compound, method, remark, result
the reaction CH3C* + O* → CH2C* + OH* on Ru(0001), harmonic transition-state theory on rev-vdW-DF2, this method missed its lab check on barriers, base-10 logarithm of the per-site forward rate constant in s⁻¹ at 200 °C and unit coverages -3.2; base-10 logarithm of the per-site forward rate constant in s⁻¹ at 300 °C and unit coverages -0.6; base-10 logarithm of the per-site forward rate constant in s⁻¹ at 400 °C and unit coverages 1.3; log10 of the reverse reaction rate per site in s⁻¹ at unit coverages and 300 °C 5.3
decomposition of surface-bound SiH2F to surface-bound SiHF and hydrogen adatom on Mo(321), harmonic transition-state theory on rev-vdW-DF2, this method missed its lab check on barriers, base-10 logarithm of the forward reaction rate constant in s⁻¹ at 200 °C 12.9; base-10 logarithm of the forward reaction rate constant in s⁻¹ at 300 °C 13.0; base-10 logarithm of the forward reaction rate constant in s⁻¹ at 400 °C 13.1; log10 of the reverse reaction rate per site in s⁻¹ at unit coverages and 300 °C 9.3